DFT results

trigonal BaZnO$_2$ (P3$_1$21) (under uniaxial strain of -2% in the [1$\bar{1}$00] direction) was studied in PET-MAD-S 1.6 (machine-learned potential), where its energy relative to the unstrained structure equals 1.617 meV atom⁻¹ and its σ (uniaxial, tension positive) equals -1.613 GPa.
CrMo3Ru2 (R-3m) (+2.4% biaxial strain in the (11-20) plane, other dimensions held) was studied in DFT (PBEsol), where its energy relative to the unstrained structure equals 29.95 meV atom⁻¹ and its mean biaxial stress (tension positive) equals 13.13 GPa.
Within SevenNet-l3i5 (machine-learned potential), gamma-Mg$_2$SiO$_4$ (+3% (110) biaxial strain) is found to have an energy relative to the unstrained structure of 18.57 meV atom⁻¹ and a mean biaxial stress (tension positive) of 9.934 GPa.
Within rigid-ion Morse (force field), cuprite (Cu$_2$O) (+3% (110) biaxial strain) is found to have an energy relative to the unstrained structure of 5.670 meV atom⁻¹ and a mean biaxial stress (tension positive) of 2.494 GPa.
monoclinic Sc$_2$AlN$_3$ (C2/m) (+2.25% shear deformation between [010] and [100]) was studied in DFT (PBEsol), where its energy relative to the unstrained structure equals 2.335 meV atom⁻¹ and its shear stress τ equals 3.240 GPa.
InGaO3 (R3c) (-0.75% biaxial strain in the (0001) plane) was studied in PET-MAD-S 1.6 (machine-learned potential), where its energy relative to the unstrained structure equals 1.660 meV atom⁻¹ and its mean biaxial stress (tension positive) equals -3.236 GPa.
triclinic TlTeS (P1) (+1.5% (001) biaxial strain) was studied in DFT (r2SCAN), where its energy relative to the unstrained structure equals 0.942 meV atom⁻¹ and its mean biaxial stress (tension positive) equals 0.310 GPa.
Within DFT (r2SCAN), zinc-blende BeSe (F-43m) (-0.5% biaxial strain in the (001) plane) is found to have an energy relative to the unstrained structure of 0.397 meV atom⁻¹ and a mean biaxial stress (tension positive) of -0.746 GPa.
Within DFT (PBEsol), In4AlN5 (R3m) (-3% uniaxial strain along [1-100]) is found to have an energy relative to the unstrained structure of 6.318 meV atom⁻¹ and a σ (uniaxial, tension positive) of -4.506 GPa.
ScZrN (P-6m2) (+0.75% biaxial strain in the (11-20) plane) was studied in PET-MAD-S 1.6 (machine-learned potential), where its energy relative to the unstrained structure equals 1.284 meV atom⁻¹ and its mean biaxial stress (tension positive) equals 1.801 GPa.
Cl6 Ge1 Rb1 Sc1 (P312) (-2.25% biaxial strain in the (10-10) plane, other dimensions held) was studied in GAM, where its energy relative to the unstrained structure equals 5.253 meV atom⁻¹ and its mean biaxial stress (tension positive) equals -0.887 GPa.
Within PET-OMAD-S+D3(BJ) (machine-learned potential), Cu2ZnSnS3Se (P1) (-1% uniaxial strain along [010]) is found to have an energy relative to the unstrained structure of 0.261 meV atom⁻¹ and a σ (uniaxial, tension positive) of -0.416 GPa.